Simulation summary

Formula, Case, Method, Remark, Intrinsic-atomic-orbital (IAO) charge of O (ground state) [e]
SiO2 on relaxed Si0.5Ge0.5(001), O atom (bonded to 2 Si at 1.59 to 1.66 Å with an angle of 134°; 3.4 Å from the defect's centre; 1.5 Å into the amorphous SiO2 from the interface) at a Ge dangling bond (backed by two Si and one Ge) (charge -1; 0.3 Å into the Si0.5Ge0.5 from the interface) in a stack, HSE06 hybrid DFT, one small model of the interface; the alloy is an ordered stand-in, -0.92
ZrO₂/SiO₂ on a (001)-oriented silicon substrate, O atom (bonded to 1 Si at 1.61 Å and 2 Zr at 2.11 to 2.27 Å; 0.4 Å into the amorphous SiO2 from the SiO2/ZrO2 interface nearest the channel's lower face) in a stack, HSE06 hybrid DFT, one small model of the interface, -0.86
HfO₂/SiO₂ gate stack on Si₀.₇₅Ge₀.₂₅(001) biaxially strained to Si, O atom (bonded to 1 Si at 1.71 Å and 3 Hf at 2.27 to 2.33 Å; 2.0 Å into the amorphous HfO2 from the SiO2/HfO2 interface nearest the channel's upper face) in a stack, HSE06 hybrid DFT, one small model of the interface; the alloy is an ordered stand-in, -0.85
SiO2 on Ge(001), O atom (bonded to 2 Si at 1.61 to 1.63 Å with an angle of 131°; 1.1 Å into the amorphous SiO2 from the interface) in a stack, HSE06 hybrid DFT, one small model of the interface, -0.95
orthorhombic HfO2(100) on amorphous Al2O3, O atom (bonded to 3 Al at 1.79 to 1.96 Å; 4.6 Å into the amorphous Al2O3 from the interface) in a stack, HSE06 hybrid DFT, one small model of the interface, -0.89
o-Hf₀.₅Zr₀.₅O₂(100) on a-SiO₂, O atom (bonded to 2 Hf at 2.10 to 2.33 Å and 2 Zr at 2.11 to 2.23 Å; 2.1 Å from the defect's centre; 3.0 Å into the orthorhombic Hf0.5Zr0.5O2 from the interface) at interstitial H (charge -1; 3.4 Å into the orthorhombic Hf0.5Zr0.5O2 from the interface) in a stack, HSE06 hybrid DFT, one small model of the interface; the alloy is an ordered stand-in, -0.78
SiO₂ on (110)-oriented Si, O atom (bonded to 2 Si at 1.64 to 1.67 Å with an angle of 120°; 1.5 Å from the defect's centre; 0.2 Å into the Si from the interface) at a Si vacancy (charge -1; spin moment 1 μB; 1.0 Å into the Si from the interface) in a stack, HSE06 hybrid DFT, one small model of the interface, -0.90
all-amorphous Al₂O₃-on-SiO₂ stack, O atom (bonded to 1 Si at 1.60 Å and 1 Al at 1.76 Å with an angle of 143°; 1.4 Å into the amorphous SiO2 from the interface) in a stack, HSE06 hybrid DFT, one small model of the interface, -0.93
amorphous SiO2 on amorphous InGaZnO4, "O atom (bonded to 1 H at 0.97 Å, 1 Zn at 2.13 Å and 2 In at 2.25 to 2.29 Å; bonded to the added H; 2.4 Å into the amorphous InGaZnO4 from the interface) at a Ga vacancy with added H (charge 0; 2.8 Å into the amorphous InGaZnO4 from the interface) in a stack", HSE06 hybrid DFT, one small model of the interface; includes a wider rearrangement of the stack, -0.85
all-amorphous Al₂O₃-on-In₃GaZn₂O₈ stack, "O atom (bonded to 1 Ga at 1.84 Å, 1 Zn at 2.01 Å and 2 In at 2.24 to 2.30 Å; 4.9 Å into the amorphous In3GaZn2O8 from the interface) in a stack", HSE06 hybrid DFT, one small model of the interface, -0.90
all-amorphous Al₂O₃-on-InGaZn₄O₇ stack, O atom (bonded to 2 Al at 1.83 to 2.03 Å and 2 Zn at 1.96 to 2.00 Å; bonded to the added Al; 0.6 Å into the amorphous InGaZn4O7 from the interface) at Al on Zn's site with added H (charge +2; 2.2 Å into the amorphous InGaZn4O7 from the interface) in a stack, HSE06 hybrid DFT, one small model of the interface; includes a wider rearrangement of the stack, -1.05
all-amorphous ZrO₂-on-Al₂O₃ stack, O atom (bonded to 4 Al at 1.80 to 2.04 Å; 4.4 Å from the defect's centre; 4.1 Å into the amorphous Al2O3 from the interface) at an O vacancy (charge +2; 3.1 Å into the amorphous Al2O3 from the interface) in a stack, HSE06 hybrid DFT, one small model of the interface; includes a wider rearrangement of the stack; atoms move off their sites; the defect has rebonded away from its first site, -0.87
Al₂O₃ on (0001)-oriented SiC (4H polytype), O atom (bonded to 3 Al at 1.77 to 1.83 Å; 4.8 Å into the amorphous Al2O3 from the interface at the C face (000-1) of 4H-SiC) in a stack, HSE06 hybrid DFT, one small model of the interface, -0.90
Al₂O₃ on (0001) GaN, O atom (bonded to 3 Al at 1.73 to 1.89 Å; 2.2 Å from the defect's centre; 3.0 Å into the amorphous Al2O3 from the interface at the Ga face (0001) of GaN) at an O vacancy (charge 0; 3.6 Å into the amorphous Al2O3 from the interface at the Ga face (0001) of GaN) in a stack, HSE06 hybrid DFT, one small model of the interface; the glass has partly ordered, -0.91
ZnO(112̄0) with an amorphous Al₂O₃ overlayer, O atom (bonded to 2 Al at 1.71 to 1.77 Å with an angle of 135°; 3.0 Å into the amorphous Al2O3 from the interface) in a stack, HSE06 hybrid DFT, one small model of the interface, -0.93
nitrided SiO2 on Si0.75Ge0.25(110) strained to Si, O atom (bonded to 2 Si at 1.59 to 1.60 Å with an angle of 147°; 5.8 Å into the amorphous SiO2 from the interface) in a stack, HSE06 hybrid DFT, one small model of the interface, -0.93